Simulation summary

* scission of surface-bound CH3OH into surface-bound CH3 and OH on Mo(321) predosed with Br to 6.3 atoms/nm², 1.11 nm² cell: harmonic transition-state theory on r2SCAN+rVV10//rev-vdW-DF2 (remark: the same calculation in rev-vdW-DF2 missed its lab check on clean surfaces' barriers; a structure isn't fully relaxed; the layer rearranges into a higher form than its reference, and a lower one may exist; a lower path, on which other bonds change too, may exist) lg(k_fwd/s⁻¹) at 200 °C 6.7, lg(k_fwd/s⁻¹) at 300 °C 8.2, lg(k_fwd/s⁻¹) at 400 °C 9.3, common logarithm of the rate constant of the back reaction in s⁻¹ per site, at 300 °C and unit coverages -6.7